Computed values

Calculations on zirconium on the hafnium site (Zr_Hf) (3-fold site) in Hf8C5 (R-3m) (1-in-16 replacement) with r2SCAN yield a density of electronic states g(E) within roughly 0.4 eV on either side of the Fermi level of 0.377 states/eV per atom.
Calculations on the neutral niobium vacancy (V_Nb) (site 2 of 3) in TaNb5As6 (P-6m2) (supercell of 36 atoms) with r2SCAN yield a density of electronic states g(E) within roughly 0.4 eV on either side of the Fermi level of 0.496 states/eV per atom.
With WC, we obtain for the neutral antimony vacancy (V_Sb) in InGa2P2Sb (P3m1) (supercell of 24 atoms) a density of electronic states g(E) within roughly 0.4 eV on either side of the Fermi level of 0.223 states/eV per atom.
Calculations on sulfur on the antimony site (S_Sb) in InGaAsSb (R3m) (1-in-7 replacement) with r2SCAN yield a density of electronic states g(E) within roughly 0.4 eV on either side of the Fermi level of 0.109 states/eV per atom.
Calculations on TaWS4 (Cm) with LDA yield a density of electronic states g(E) within roughly 0.4 eV on either side of the Fermi level of 0.328 states/eV per atom.
Calculations on NbWS4 (P-6m2) with r²SCAN+rVV10 (remark: doubtful) yield a density of electronic states g(E) within roughly 0.4 eV on either side of the Fermi level of 0.352 states/eV per atom.
With PBEsol, we obtain for Hf2Ti3N5 (I4/mmm) a density of electronic states g(E) within roughly 0.4 eV on either side of the Fermi level of 0.376 states/eV per atom.
With revTPSS, we obtain for ZrTi3B8 (P6/mmm) a density of electronic states g(E) within roughly 0.4 eV on either side of the Fermi level of 0.122 states/eV per atom.
With rev-vdW-DF2, we obtain for the neutral barium vacancy (V_Ba) in BaRuNiAs2 (I-4m2) (supercell of 25 atoms) a density of electronic states g(E) within roughly 0.4 eV on either side of the Fermi level of 0.698 states/eV per atom.
Calculations on sudovikovite (platinum(IV) selenide) (at a (0001) biaxial strain of +2.4%) with PBE yield a density of electronic states g(E) within roughly 0.4 eV on either side of the Fermi level of 0.259 states/eV per atom.
Calculations on Mo8MnCoPt2Ni4 (I4/mmm) with PBEsol yield a density of electronic states g(E) within roughly 0.4 eV on either side of the Fermi level of 0.790 states/eV per atom, a spin polarization near the Fermi level of 4.40 %, a modulus of rigidity (Hill average) of 127.0 GPa, an E_Hill of 330.3 GPa, a largest local magnetic moment (spin contribution) of 0.993 Bohr magnetons and an energy relative to the composition-weighted average of Mo4CoPtNi2 and Mo4MnPtNi2 in their P4/mmm forms of -2.554 meV/atom.
With LAK, we obtain for chromium on the manganese site (Cr_Mn) in manganese monosulfide (Fm-3m) (25% Cr-doped) (remark: not the ground state) a density of electronic states g(E) within roughly 0.4 eV on either side of the Fermi level of 0.141 states/eV per atom, a spin polarization near the Fermi level of 69.68 %, a net spin magnetization integrated over the cell of 19 Bohr magnetons and a largest local magnetic moment (spin contribution) of 4.537 Bohr magnetons.